Calculated properties

DFT-r2SCAN predicts that orthorhombic Ga10 Pd1 Ti4 Zn1(111) [Immm] (remark: on (111), with the saddle 0.08 eV below the gas) has a barrier to splitting gaseous H2 in r2SCAN of 0 eV.